formula  system  method  remark  IIR lost per cell (one line of equal height) [km/mol]
β-Si3N4(0001) with 6.0 NH2/nm² and 6.0 NH/nm²  loss peak (mostly the antisymmetric N-H stretch of hydrogen-bonded NH2 bonded to Si) in the infrared difference spectrum (after less before, reacting groups only, field normal to the surface, 20 cm-1 line width) of the step N-MoCl4* + NH3 → N-MoCl3(NH2)* + HCl (earlier: MoCl5 binds at N-H and loses Cl as HCl; one surface proton had also moved), lateral cell size 1.5 nm²  r2SCAN+rVV10  not checked against measurements; the product may have lower forms  12
hydroxyl-terminated α-Al2O3(0001) (15.3 μ-OH/nm²)  loss peak (mostly the O-H stretch of hydrogen-bonded OH bonded to two Al and Hf; the higher in wavenumber of 2 such) in the infrared difference spectrum (after less before, reacting groups only, field normal to the surface, 20 cm-1 line width) of the step O-HfCl3* + H2O → O-HfCl2(OH)* + HCl (earlier: HfCl4 binds at O-H and loses Cl as HCl), lateral cell size 1.4 nm²  r2SCAN+rVV10  not checked against measurements; the product may have lower forms  6.8